Calculated properties

Formula; Case; Theory; Remark; Rigid-band electron optical mass along [100] of the dopant-free host at the same carrier concentration [m₀]; Optical mass for E ∥ b in the rigid-band model of the undoped crystal at matched electron density [m₀]; Optical effective mass perpendicular to the ab plane of the undoped host in the rigid-band approximation at the same electron concentration [m₀]
β-Ga2O3 (C2/m) with 4.17% Ge occupancy of the Ga sublattice (N_Ge = 1.6×10²¹ cm⁻³); periodic neutral impurity centers of C1h symmetry, 4 O in the first coordination shell, pristine r2SCAN lattice vectors, non-SOC calculation; TASK on r2SCAN geometries; "the same calculation in HSE06 missed its lab check; another form is close in energy, and other methods may prefer it"; 0.517; 0.482; 0.480